Simulation summary

(010)-oriented Y3C surface [Immm], 5.0 Å film / r2SCAN meta-GGA (remark: doubtful) / D(E) averaged from about 0.2 eV below to about 0.2 eV above E_F 0.745 states/eV per atom
(11-20)-oriented La2LuScO6 surface [P3m1], 7.4 Å film / SOGGA (remark: doubtful: it includes the strain energy of another functional's geometry) / γ_surf 0.9 J/m2
CaNiAsN [P4/nmm], (100) surface, 3.7 Å film / HSE06 hybrid DFT / electron affinity (EA) 3.1 eV
La3Bi2S [P-3m1] / r2SCAN meta-GGA / a 4.532 Å / lattice parameter c 11.08 Å
HfTaNb2S8 [C2/m], sheet, 1 layer / rev-vdW-DF2 / WF 5.6 eV
Sn3Ge7Si6 [Cm], neutral tin monovacancy (site 2 of 3), 32-atom cell, from the pure elements / PET-MAD-S 1.6 (machine-learned potential) / formation energy 1.9 eV
KLi6TaO6 [R-3m] / rev-vdW-DF2 / calculated max. energy gap near E_F 4.514 eV / calculated energy separation between the highest filled and lowest empty states 4.514 eV
(11-20)-oriented La3P2 surface [R-3m], 8.3 Å film / r2SCAN meta-GGA / calculated electronic band gap 0.0 eV
(11-20)-oriented Y2PdSe surface [R-3m], 5.9 Å film / r2SCAN meta-GGA / γ_surf 1.1 J/m2
CoAl3 [P63/mmc], (0001) surface, 15.0 Å film / r²SCAN+rVV10 / D(E) averaged from about 0.2 eV below to about 0.2 eV above E_F 0.473 states/eV per atom
(11-20)-oriented TaNbC2 surface [R3m], 6.2 Å film / r²SCAN+SOC / D(E) averaged from about 0.2 eV below to about 0.2 eV above E_F 0.371 states/eV per atom
In3Ga4AlN8 [Pm], neutral aluminum-on-gallium antisite (site 2 of 4), 32-atom cell / HSEsol / calculated max. energy gap near E_F 1.923 eV / calculated energy separation between the highest filled and lowest empty states 1.923 eV